We ran BLYP on Hf5Mn4Ga (110) (P4/mmm) (slab thickness = 4.5 Å) (remark: doubtful: it includes the strain energy of another functional's geometry) and found that its surface formation energy is 1.48 J m-2. We ran r²SCAN+rVV10 on a two-dimensional crystal of Ge3Te4 (R-3m) (number of layers: 2) (remark: doubtful) and found that its cleaving energy is 0.44 J m-2. We ran rVV10 on neutral V_Se (site 3 of 7) in In5Ga3TeSe7 (Pm) (32 atoms per supercell, pure elements as reference) and found that its E_f is 2.05 eV. When TiPd4Ni3Ge4 (P-42m) is calculated with HISS, the calculated E_g is 0.00 eV.